DFT results

rVV10 predicts that MoGaOBr<sub>4</sub> in C2, monoclinic has a mean first-shell distance at the Br site of 2.559 angstrom.